An O atom (bonded to 1 In, 1 Ga and 1 Zn; 3.67 Å from the defect) at interstitial H (charge -1; as a hydroxyl; nearest metals Ga at 2.4 Å, In at 2.5 Å, Zn at 2.5 Å, In at 2.8 Å and In at 2.8 Å) in a-InGaZnO4 (cooling rate 270 K/ps) was studied in LAK on r²SCAN geometries (remark: such values missed their lab check; a learned potential made the glass; metals trap two of the electrons, and in HSE06 such forms are almost never as stable as charge +1; includes a lasting rearrangement of the glass), where its C_Q (e²qQ/h) of ¹⁷O equals 5.32 MHz.